DFT results

Crystal & Case & Functional & Remark & Hafnium-bromine distance in the transition-state geometry, for the bond that forms [Å] & Bromine-hydrogen distance in the transition-state geometry, for the bond that breaks [Å] & Lower-bound estimate of the imaginary harmonic frequency at the transition state [cm-1] \\
\hline
clean a-HfO2 & etch step *HfBr + HBr(g) → *HfBr-Br + H (on 1 O) (HBr splitting its H-Br bond; once the site has reacted with 1 HBr), 1.19 nm² cell & r2SCAN+rVV10 & one patch of a glass that a learned potential made & 3.20 & 1.83 & 21 \\